According to RPBE, cubic perovskite BaMoO3 in Pm-3m has a density of electronic states g(E) within roughly 0.2 eV on either side of the Fermi level of 0.409 states/eV per atom.
At the DFT (PBEsol) level, Cd3Y in Fm-3m, no. 225 (external pressure of 3 GPa) shows a density of electronic states g(E) within roughly 0.2 eV on either side of the Fermi level of 0.311 states/eV per atom and a mean Fermi speed of 8.528 10⁵ m/s.
At the DFT (PBE) level, FeNb2NiS2 in Pm, no. 6 (remark: doubtful) shows a density of electronic states g(E) within roughly 0.2 eV on either side of the Fermi level of 0.208 states/eV per atom.
According to DFT (PBEsol), Pb2SeTe in R-3m, no. 166 (fixed Hg2SeTe cell) (remark: doubtful) has a density of electronic states g(E) within roughly 0.2 eV on either side of the Fermi level of 0.010 states/eV per atom.
According to PW91, FeCo2 in C2/m has a density of electronic states g(E) within roughly 0.2 eV on either side of the Fermi level of 0.892 states/eV per atom, an electron spin polarization in an energy window around E_F of -63.53 % and a largest local spin magnetic moment μ_spin of 2.539 Bohr magnetons.
At the r2SCAN meta-GGA level, NbB2 (niobium diboride) in P6/mmm, no. 191 (external pressure of 16 GPa) shows a density of electronic states g(E) within roughly 0.2 eV on either side of the Fermi level of 0.306 states/eV per atom and a mean Fermi speed of 8.980 10⁵ m/s.
According to DFT (PBEsol), AsBrHgNi in P3m1, no. 156 has a density of electronic states g(E) within roughly 0.2 eV on either side of the Fermi level of 0.298 states/eV per atom and a mean Fermi speed of 5.930 10⁵ m/s.
At the DFT (PBE) level, S4SnZr in Cmmm, no. 65 shows a density of electronic states g(E) within roughly 0.2 eV on either side of the Fermi level of 0.076 states/eV per atom.
At the DFT (PBEsol) level, a 2D sheet of Se4SnTa shows a density of electronic states g(E) within roughly 0.2 eV on either side of the Fermi level of 0.420 states/eV per atom.
According to DFT (PBE), B1 hafnium mononitride (-2.4% biaxial strain parallel to (001)) has a density of electronic states g(E) within roughly 0.2 eV on either side of the Fermi level of 0.297 states/eV per atom, a mean Fermi speed of 10.88 10⁵ m/s, an E_strain of 30.43 meV atom⁻¹ and an average in-plane stress (σ_xx + σ_yy)/2 (tensile > 0) of -18.49 GPa.
According to DFT-LDA, Fe2Ni2PdPt3 in Pmm2, no. 25 (uniaxially strained by -0.8% along [001]) has a density of electronic states g(E) within roughly 0.2 eV on either side of the Fermi level of 0.967 states/eV per atom, an electron spin polarization in an energy window around E_F of -53.38 % and a largest local spin magnetic moment μ_spin of 3.121 Bohr magnetons.
According to DFT (PBEsol), NbZr3Si4 in Pmmm (on the lattice of NbTi3Si4) has a density of electronic states g(E) within roughly 0.2 eV on either side of the Fermi level of 0.488 states/eV per atom.
At the DFT (PBEsol) level, Cd5Sn in R32, no. 155 (-1% biaxial strain parallel to (0001)) shows a density of electronic states g(E) within roughly 0.2 eV on either side of the Fermi level of 0.399 states/eV per atom.
According to r2SCAN meta-GGA, Ag (elemental silver) in R-3m, no. 166 (uniaxially strained by +1.5% along [1-100]) has a density of electronic states g(E) within roughly 0.2 eV on either side of the Fermi level of 0.267 states/eV per atom, a mean Fermi speed of 13.98 10⁵ m/s and a uniaxial stress (tension positive) of 1.279 GPa.
At the DFT (PBEsol) level, Al4CuRh in P4/mmm, no. 123 shows a density of electronic states g(E) within roughly 0.2 eV on either side of the Fermi level of 0.454 states/eV per atom.
According to DFT (PBE), ClHOZr in Pmm2, no. 25 (+0.8% biaxial strain parallel to (001)) has a density of electronic states g(E) within roughly 0.2 eV on either side of the Fermi level of 0.573 states/eV per atom, a mean Fermi speed of 2.153 10⁵ m/s, an E_strain of 0.849 meV atom⁻¹ and an average in-plane stress (σ_xx + σ_yy)/2 (tensile > 0) of 1.461 GPa.